HSE06-D3(BJ)//r2SCAN+rVV10 with a CCSD(T) cluster correction predicts that the reaction O-H* + SiH3(NiPr2) → O-SiH3* + HNiPr2 (first ligand exchange) on Si(100)-2×1 saturated with coadsorbed OH and H (one pair per dimer, all OH on one side of the row) (1.18 nm² supercell) (remark: r2SCAN+rVV10 missed its lab check on barriers) has an Ea (from the adsorbed state) of 0.39 eV, a TS energy relative to isolated reactants of -0.30 eV, an E(TS) − E(adsorbed products) of 0.91 eV and an overall kinetic barrier (largest E_later − E_earlier over all pairs of states, counting desorption) of 0.39 eV.
HSE06-D3(BJ)//r2SCAN+rVV10 with a ωB97M-V cluster correction predicts that the etch step (*O)Si(OH)3 + H2O(g) + H2O(g) → *OH + H2O(g) + Si(OH)4(g) (H2O breaking the last Si-O back bond, with a second H2O as the proton's relay; once the site has reacted with 2 H2O) on amorphous SiO2 with a surface OH concentration of 4.1 × 10¹⁴ cm⁻² (four-coordinate Si site, Si-O = 1.61/1.61/1.63/1.65 Å in the initial state, 1.63 Å bond dissociates, 1.45 nm² periodic cell) (remark: r2SCAN+rVV10 missed its lab check on barriers; a higher saddle may lie on the way; one patch of a glass that a learned potential made; one site of one small amorphous model; the surface is metastable, as it has a lower form) has an energy barrier from the adsorbed reactants to the transition state of 1.72 eV, a TS energy relative to isolated reactants of 0.39 eV, an E(TS) − E(adsorbed products) of 1.15 eV and an overall barrier height (greatest energy of any state above any preceding one, desorption steps included) of 2.06 eV.
HSE06-D3(BJ)//r2SCAN+rVV10 gives the reaction N-H* + AlMe3 → N-AlMe2* + CH4 (first ligand exchange) on β-Si3N4(0001) terminated with 6.0 NH2 and 6.0 NH groups per nm² (1.50 nm² surface cell) (remark: r2SCAN+rVV10 missed its lab check on barriers) an activation barrier from the adsorbed state of 1.22 eV, an ETS relative to separated reactants of -0.34 eV and a reverse activation barrier measured from the adsorbed final state of 1.21 eV.
r2SCAN+rVV10 gives the reaction Si-H* + Hf(NMe2)4 → Si-Hf(NMe2)3* + HNMe2 (ligand exchange on a hydrogen-ended surface) on H-terminated Si0.5Ge0.5(100)-(2×1) with one H per dimer atom (1.22 nm² surface cell) (remark: not checked against measurements; a lower path may exist; one random arrangement of the alloy) an activation barrier from the adsorbed state of 0.54 eV, an ETS relative to separated reactants of -0.15 eV, a reverse activation barrier measured from the adsorbed final state of 0.32 eV and an overall kinetic barrier for reaction and desorption (largest cumulative climb between any state and a later one) of 0.54 eV.